First-principles data

We ran HSE on KAgGeCl₆ (space group F-43m) (remark: without LO-TO splitting) and found that its highest Γ-point phonon frequency is 333 cm⁻¹.